First-principles data

- clean amorphous InGaZnO4, Ga atom (bonded to 3 C, and to O of the surface) of intact adsorbed GaMe3, coverage 0.86 per nm²: HSE06 ΔSCF on r2SCAN+rVV10 geometries (remark: its lab check passed, but had no case like this; one small patch, and a learned potential made the glass; its calibration, in a metal, may not carry over; at best metastable, as a reacted form is lower) Ga 2p3/2 core-level binding energy (CLBE, from the surface's pre-adsorption vacuum level, aligned to one measured peak) 1122.21 eV
- clean GaN(10-10) surface, surface Ga atom (bonded to 3 N, and to O of the adsorbate; level with the adsorbate-free surface's top heavy atom) beside reacted acetic acid (split into C2H3O2 (on Ga) and H (on N)), coverage 1.01 per nm²: r2SCAN ΔSCF on r2SCAN+rVV10 geometries (remark: its lab check passed, but had no case like this; its calibration, in a metal, may not carry over; other products may be lower) Ga 2p3/2 core-level binding energy (CLBE, from the surface's pre-adsorption vacuum level, aligned to one measured peak) 1121.86 eV